AM05 run on Cu2HgSnSe2S2 (Fmm2) (remark: doubtful: it includes the strain energy of another functional's geometry) finished: energy of mixing ΔE_mix (reference states: Cu2HgSnSe4 and Cu2HgSnS4, both in space group I-42m) = 6.111 meV atom⁻¹